First-principles data

r2SCAN with HSE06's shift run on non-crystalline SiCaOxNy (Si:Ca = 80:20, O:N = 48:52) (remark: a learned potential made the glass) finished: computed Tauc gap = 4.94 eV, refractive index at 633 nm = 1.819
r2SCAN with HSE06's shift run on amorphous As32Te42Se26 (remark: a learned potential made the glass; this method failed a lab check: Tauc gap, between like materials) finished: computed Tauc gap = 0.803 eV